Simulation summary

Task: estimate the r²SCAN result for polar orthorhombic HfO₂ (space group 29) with a cation-site Sn fraction of 6.25% ((001)-oriented film at -2% epitaxial strain, biaxial, one Hf₃₀Sn₂O₆₄ special quasirandom structure, uniform switching through the t-phase) (remark: the same calculation in r2SCAN+rVV10 missed its lab check; real films switch at far lower fields).
Answer: forward-switching intrinsic Ec, from the steepest gradient of the energy–polarization path 18.5 MV/cm and Ec,int from the path's maximum slope, backward direction 21.6 MV/cm